Calculated properties

When S-site As (AsS) (next to 2 Be) in BeHgZnS3 in Imm2 (1 in 15) is calculated with GGA-PBEsol, the total spin magnetic moment of the cell is 0.992 μ_B and the maximum local spin moment is 0.178 μ_B.
We ran r2SCAN+rVV10 on BaNi2Si in P63/mmc and found that its density of states N(E) averaged over approximately E_F ± 0.2 eV is 0.698 states/eV per atom.
We ran r²SCAN on a neutral vacancy on the La sublattice (VLa) in LaLuCu2O2Se2 in P4mm (32-atom cell, from the pure elements) (remark: doubtful) and found that its formation energy is 8.67 eV.
We ran HSE06 on a (001)-oriented Au2Ga5 surface in C2/c (12.3 Å film) (remark: doubtful: it includes the strain energy of another functional's geometry) and found that its surface formation energy is 0.55 J m-2.
We ran HSE06 on S substituting for N (site 2 of 2) in TaCrN in P31m (1 in 9) and found that its substitutional energy is 0.82 eV.
When the (100) surface of KAu3Sn3 in Pmmn (7.0 Å film) is calculated with HSE06 (remark: doubtful: it includes the strain energy of another functional's geometry), the surface formation energy is 0.46 J m-2.
When N-site S (SN) in pyrite-type palladium dinitride in Pa-3 (1 in 32) is calculated with r2SCAN+D3(BJ)-ATM, the calculated HOMO-LUMO energy gap ΔE_HL is 0.000 eV.
We ran optB86b-vdW on CuAgIrBr6 in R3 and found that its density of states N(E) averaged over approximately E_F ± 0.4 eV is 0.769 states/eV per atom, its spin polarization near E_F is -19.92 % and its maximum local spin moment is 0.318 μ_B.
When a (11-20)-oriented KCaSbI6 surface in P312 (15.7 Å film) is calculated with GGA-PBEsol, the surface formation energy is 0.17 J m-2.
We ran vdW-DF2 on a (100)-oriented CuAsSe surface in Pnma (17.4 Å film) and found that its calculated E_gap is 0.00 eV.
We ran r²SCAN on Bi substituting for Sn (next to 4 S and 2 Te) in a sheet of Sn2S3Te (1 in 12) and found that its electron work function is 6.09 eV.
When the (110) surface of FrK2As in Fm-3m (5.9 Å film) is calculated with r2SCAN+D4, the E_vac − E_VBM is 1.84 eV.
When TiW3N4 in Imm2 is calculated with optB88-vdW, the density of states N(E) averaged over approximately E_F ± 0.4 eV is 0.397 states/eV per atom.
When RbAgC2 in P4/mmm is calculated with MACE-MPA-0 (machine-learned potential), the G_VRH is 15.34 GPa, the E_VRH is 39.93 GPa and the VRH Poisson's ratio is 0.302.
We ran rev-vdW-DF2 on the (100) surface of CaAg3In in I4mm (4.1 Å film) (remark: doubtful) and found that its density of states N(E) averaged over approximately E_F ± 0.2 eV is 0.446 states/eV per atom.
When Hf2Zr2CoRuSi4 in Cm is calculated with MACE-MPA-0 (machine-learned potential), the volume is 16.2 Å³/atom.
When Chevrel-phase SrMo6S8 is calculated with GGA-PBEsol, the calculated E_gap is 0.00 eV.
We ran rVV10 on the (111) surface of NpH2 in Fm-3m (8.9 Å film) (remark: not the ground state) and found that its density of states N(E) averaged over approximately E_F ± 0.2 eV is 0.892 states/eV per atom, its spin polarization near E_F is 72.83 % and its maximum local spin moment is 3.024 μ_B.
We ran HSE06+BSE on ZrTiSi2O8 in I-4m2 and found that its exciton binding energy (lowest direct state) is 0.626 eV, its lowest optically allowed excitonic transition energy is 3.844 eV, its reflectance R at λ = 589 nm is 14.20 % and its refractive index n (λ = 589 nm) is 2.209.
When Ge-site Ga (GaGe) (site 1 of 3) in La2Ni3AlGe4 in P-4m2 (12.5% Ga) is calculated with GGA-PBEsol, the density of states N(E) averaged over approximately E_F ± 0.4 eV is 0.430 states/eV per atom.
When Cu-site Au (AuCu) in CaMgCu in P4/nmm (12.5% Au) is calculated with r²SCAN, the density of states N(E) averaged over approximately E_F ± 0.4 eV is 0.536 states/eV per atom.
When Te-site Sb (SbTe) in Cs3RbTe2 in P-4m2 (1 in 8) is calculated with HSE06, the calculated HOMO-LUMO energy gap ΔE_HL is 1.004 eV, the total spin magnetic moment of the cell is 1 μ_B and the maximum local spin moment is 0.464 μ_B.
We ran PET-OMat-S (machine-learned potential) on a neutral Si vacancy (site 1 of 3) in La2Pt3GaSi4 in P-4m2 (30-atom cell, from the pure elements) and found that its formation energy is 1.70 eV.
We ran r²SCAN on the (11-20) surface of SrRh2O6 in P-31m (7.8 Å film) and found that its surface formation energy is 1.10 J m-2.